Computed values

Task: estimate the PBEsol ΔSCF on HSE06 geometries result for an O atom (bonded to 2 Al at 1.76 to 1.78 Å with an angle of 127°; 4.8 Å from the defect's centre; 1.0 Å into the amorphous Al2O3 from the interface) at an O vacancy (charge 0; 1.0 Å into the amorphous Al2O3 from the interface) in a stack of amorphous Al2O3 layer on beta-Ga2O3(-201) (remark: atoms' shifts narrowly missed their lab check; one small model of the interface; the glass has partly ordered; includes this model's interface dipole).
Answer: core-level O 1s binding-energy shift relative to the mean line inside the β-Ga2O3 without the defect -0.16 eV, initial-state part of the O 1s shift (relative to the mean line inside the β-Ga2O3 without the defect) -0.68 eV and final-state (screening) part of the O 1s shift (relative to the mean line inside the β-Ga2O3 without the defect) 0.52 eV

Q: What does r2SCAN ΔSCF give for an O atom (of a hydroxyl; neighbours Ga at 1.96 Å (which has 5 O), Ga at 1.97 Å (6 O), Ga at 2.33 Å (5 O); H at 0.966 Å; 0.97 Å from the defect) at interstitial H (charge -1; as a hydroxyl; nearest metals Ga at 2.5 Å, Ga at 2.6 Å, Ga at 2.9 Å, Ga at 3.2 Å and Ga at 3.2 Å) in glassy Ga2O3 (remark: a learned potential made the glass; it may ionize in a larger cell; metals trap two of the electrons; without the cell's charged background, about 0.2 eV higher per unit of positive charge)?
A: The O 1s core-level binding energy shift relative to the O average in the defect-free film is 1.06 eV.

Task: estimate the r2SCAN ΔSCF result for an O atom (of a hydroxyl; neighbours Zn at 2.02 Å (which has 4 O), In at 2.19 Å (6 O), In at 2.25 Å (6 O); H at 1.017 Å; 1.02 Å from the defect) at interstitial H (charge +1; as a hydroxyl; nearest metals Ga at 2.5 Å, In at 2.6 Å, Zn at 2.7 Å, In at 2.8 Å and Ga at 2.8 Å) in amorphous In-Ga-Zn oxide (In:Ga:Zn = 2:3:1) (remark: a learned potential made the glass; without the cell's charged background, about 0.2 eV higher per unit of positive charge).
Answer: O 1s core-level binding energy shift relative to the O average in the defect-free film 1.16 eV

Task: estimate the HSE06 ΔSCF on r2SCAN+rVV10 geometries result for an O atom (bonded to H and C, and to Hf of the surface; donating an H bond to F) of intact adsorbed iPrOH on amorphous HfO2 with a surface fluorine density of 6.7 nm⁻² (adsorbed at a surface density of 0.84 × 10¹⁴ per cm²) (remark: not checked against measurements; one small patch, and a learned potential made the glass; the surface is metastable, as it has a lower form; a bond of the surface opens).
Answer: ΔBE of O 1s with respect to O bonded to H and C in isolated gas-phase iPrOH 0.58 eV

Q: What does PBEsol ΔSCF on HSE06 geometries give for an O atom (bonded to 2 Si at 1.60 Å with an angle of 156°; 3.2 Å from the defect's centre; 4.6 Å into the amorphous SiO2 from the other interface) at an O dangling bond (backed by one Si) with Cl in place of the O (charge 0; 5.5 Å into the amorphous SiO2 from the interface) in a stack of SiO2/Si(001) (model 3) (remark: atoms' shifts narrowly missed their lab check; one small model of the interface)?
A: The O 1s XPS peak shift toward higher binding energy from the average position inside the amorphous SiO2 before the defect is introduced is -0.12 eV, the initial-state O 1s CLS vs. the mean line of the defect-free a-SiO2 interior is -0.08 eV and the final-state contribution to the O 1s core-level shift relative to the mean line inside defect-free amorphous SiO2 is -0.04 eV.

Q: What does PBEsol ΔSCF on r2SCAN geometries give for Si on Ge's site next to Y on Ge's site in α-quartz GeO2 (space group P3121) (charge -1, atom: O with 1 Si at 1.58 Å and 1 Y at 2.10 Å, 1.6 Å from the defect) (remark: such values missed their lab check)?
A: The O 1s core-level shift relative to the perfect crystal is -2.13 eV.

Q: What does PBEsol ΔSCF on r2SCAN geometries give for an O atom (bonded to 3 Al at 1.73 to 1.90 Å; bonded to the added Al; 2.8 Å into the amorphous Al2O3 from the electrode's outer plane) at Al on Mo's site (1.0 Å outside the electrode's outer plane) in a stack of amorphous Al2O3 layer between (110)-oriented molybdenum electrodes with an additional 6.2 oxygen atoms per square nanometre (remark: atoms' shifts narrowly missed their lab check; one small model of the interface; the stack has a lower, rebuilt form)?
A: The defect-induced shift in the O 1s binding energy of the same atom is 0.59 eV, the initial-state O 1s binding energy shift relative to the same atom in the defect-free structure is 0.23 eV and the final-state (screening) contribution to the O 1s binding energy shift relative to the same atom in the defect-free structure is 0.36 eV.

Q: What does LAK ΔSCF on r2SCAN geometries give for an O atom (neighbours Ga at 1.84 Å (which has 5 O), Ga at 1.89 Å (5 O), Ga at 2.01 Å (6 O)) in amorphous 1:4:1 indium-gallium-zinc oxide (sample 3, generated by quenching, no defect introduced) (remark: not checked against measurements; a learned potential made the glass)?
A: The O 1s core-level binding energy shift relative to the O average in the defect-free film is -0.41 eV.

Task: estimate the r2SCAN ΔSCF on HSE06 geometries result for an O atom (bonded to 3 Hf at 1.98 to 2.20 Å; 2.8 Å from the defect's centre; 4.6 Å into the amorphous HfO2 from the SiO2/HfO2 interface nearest the channel's upper face) at an O vacancy (charge 0; 3.5 Å into the amorphous HfO2 from the SiO2/HfO2 interface nearest the channel's upper face) in a stack of HfO2/SiO2 on Si(001) (remark: atoms' shifts narrowly missed their lab check; one small model of the interface; includes this model's interface dipole).
Answer: O 1s core-level shift relative to the mean binding energy inside the defect-free amorphous SiO2 on the channel's upper face -2.03 eV

Q: What does PBEsol ΔSCF on r2SCAN+rVV10 geometries give for an O atom (bonded to C, and to Zn of the surface; accepting an H bond from O) of intact adsorbed CO on hydroxylated wurtzite ZnO(0001) (5.6 bridging OH/nm²) (adsorbed at a surface density of 0.92 × 10¹⁴ per cm²) (remark: not checked against measurements; the slab has an unscreened polarization field; a bond of the surface opens)?
A: The O 1s binding energy minus that of O bonded to C in gaseous CO is -8.19 eV.

Q: What does r2SCAN ΔSCF give for an O atom (of a hydroxyl; neighbours Ga at 1.96 Å (which has 5 O), In at 2.23 Å (6 O); H at 0.971 Å; 0.97 Å from the defect) at interstitial H (charge +1; as a hydroxyl; nearest metals Ga at 2.5 Å, Ga at 2.7 Å, Ga at 2.7 Å, In at 2.7 Å and Ga at 3.3 Å) in amorphous InGaO_x (In/Ga = 1/2) (remark: a learned potential made the glass; without the cell's charged background, about 0.2 eV higher per unit of positive charge)?
A: The O 1s core-level binding energy shift relative to the O average in the defect-free film is 1.25 eV.

Task: estimate the HSE06 ΔSCF result for an O atom (bonded to 4 Hf at 2.03 to 2.42 Å; 4.8 Å into the amorphous HfO2 from the interface) in a stack of bilayer of a-HfO2 on top of a-In3GaZn2O8 (remark: atoms' shifts narrowly missed their lab check; one small model of the interface).
Answer: core-level shift (CLS) of O 1s from its mean binding energy at interior sites of the amorphous HfO2 0.23 eV

Q: What does r2SCAN ΔSCF give for an O atom (bonded to 4 Hf at 2.09 to 2.21 Å; 2.6 Å from the defect's centre; 4.0 Å into the monoclinic HfO2(010) from the electrode's outer plane) at interstitial O (1.5 Å outside the electrode's outer plane) in a stack of monoclinic HfO2(010) between Mo(110) electrodes (remark: atoms' shifts narrowly missed their lab check; one small model of the interface)?
A: The defect-induced shift in the O 1s binding energy of the same atom is -0.08 eV.

Q: What does r2SCAN ΔSCF on HSE06 geometries give for an O atom (bonded to 1 Al at 1.94 Å, 1 Ga at 2.10 Å and 2 Hf at 2.27 to 2.28 Å; bonded to the added Al; 0.9 Å into the amorphous InGa3Zn2O8 from the interface) at Al on Ga's site with added H (charge +1; 1.4 Å into the amorphous InGa3Zn2O8 from the interface) in a stack of bilayer of a-HfO2 on top of a-InGa3Zn2O8 (remark: atoms' shifts narrowly missed their lab check; one small model of the interface)?
A: The defect-induced shift in the O 1s binding energy of the same atom is 0.25 eV.

Q: What does HSE06 ΔSCF on r2SCAN geometries give for a hydroxyl's O at interstitial H (charge -1; with two electrons trapped on metals) in amorphous 2:1:3 indium-gallium-zinc oxide (remark: a learned potential made the glass; without the cell's charged background, about 0.2 eV higher per unit of positive charge; most sites may ionize in a larger cell; some sites aren't minima in HSE06; most sites include a lasting rearrangement of the glass; most sites are probably less stable than at charge +1)?
A: The average O 1s chemical shift from the mean oxygen binding energy in the defect-free film (29 sites) is 0.93 eV, the lowest O 1s core-level shift among 29 sites, relative to the mean O 1s binding energy of the defect-free film is -0.12 eV, the highest O 1s core-level shift among 29 sites, relative to the mean O 1s binding energy of the defect-free film is 1.90 eV, the mean O 1s binding-energy shift of the 5 sites coordinated by 2 In and 1 Zn, referenced to the mean for O in the defect-free film is 0.81 eV, the mean O 1s binding-energy shift of the 6 sites coordinated by 1 In and 2 Zn, referenced to the mean for O in the defect-free film is 1.19 eV and the average O 1s binding energy shift of the 4 O atoms coordinated by 3 Zn, with respect to the O average in the defect-free film is 0.88 eV.

Task: estimate the HSE06 ΔSCF result for an O atom (bonded to 2 Zn at 1.95 to 1.97 Å and 1 Hf at 2.06 Å; 3.1 Å from the defect's centre; 0.5 Å into the amorphous InGaZn4O7 from the interface) at an O vacancy (charge 0; 2.7 Å into the amorphous InGaZn4O7 from the interface) in a stack of bilayer of a-HfO2 on top of a-InGaZn4O7 (remark: atoms' shifts narrowly missed their lab check; one small model of the interface).
Answer: defect-induced shift in the O 1s binding energy of the same atom 0.04 eV